Compound & Space group & Case & Method & Remark & Directionally averaged hole effective mass (harmonic mean) [mₑ] \\
\hline
K$_2$HgGeSe$_4$ & I-42m, #121 & - & r²SCAN & doubtful & 1.122 \\
2H-SnS$_2$ & - & 2D form, layer count 1 & r2SCAN+rVV10 & - & 0.462 \\
Sn$_2$Ge$_3$Se$_2$Te$_3$ & R3m, #160 & - & rMS-RPBEl & doubtful: the gap is so narrow that the bands may be inverted & 0.299 \\
BSb & P4$_2$/mnm, #136 & - & GGA-PBEsol & - & 0.280 \\
ZnHg2Te3 & Cmc21 & - & PBEsol+D3 & doubtful: the gap is so narrow that the bands may be inverted & 0.061 \\
In$_2$AlGaSe$_3$Te & Pm, #6 & - & AK13 & - & 0.547 \\
CuSnBiSe$_3$ & P2$_1$/m, #11 & - & BEEF-vdW & - & 0.345 \\
BaSr3Pd4Te4 & C2 & - & optB88-vdW & doubtful: the gap is so narrow that the bands may be inverted & 0.425 \\